Calculated properties

Within r²SCAN on r²SCAN+rVV10 geometries, a free-standing (011) film of 8 cation layers cut from polar orthorhombic (Pca21) ZrO2 (polar axis c, at +3% biaxial strain, bare, faces named by its polarization as cut) (remark: not checked against measurements) is found to have a total energy of the uncleaved crystal at matching strain relative to that of undeformed monoclinic bulk (space group P21/c) of 99.3 meV per cation. Within LDA on r²SCAN+rVV10 geometries, a free-standing (001) film of 6 cation layers cut from tetragonal (P42/nmc) HfO2 (indexed on a 3.6 × 3.6 × 5.2 Å cell, at +1.5% biaxial strain, bare) (remark: not checked against measurements) is found to have a total energy of the uncleaved crystal at matching strain relative to that of undeformed monoclinic bulk (space group P21/c) of 170.0 meV per cation. Within PBEsol on r²SCAN+rVV10 geometries, a free-standing (112) slab of tetragonal (P42/nmc) Hf₀.₅Zr₀.₅O₂ with 8 cation layers (uncapped, strained -3% along both in-plane axes, Hf and Zr each occupying every other cation plane, face indexed on a 3.6 × 3.6 × 5.2 Å lattice) (remark: not checked against measurements) is found to have a total energy of the uncleaved crystal at matching strain relative to that of undeformed monoclinic bulk (space group P21/c) of 161.5 meV per cation.